Bi diffusing along the Cu(111)/TiN(111) CSL interface (Ti termination), lattices matched 4:3 by surface cells, in-plane rotation 30°, TiN lattice strained to fit by -2.4% and -2.4% | RPBE (remark: the same calculation in r2SCAN missed its lab check; an idealized interface) | substitutional bismuth energy relative to the most stable bismuth state there 0.00 eV | energy of the Bi_Cu–v_Cu pair above the most favourable Bi configuration there 0.16 eV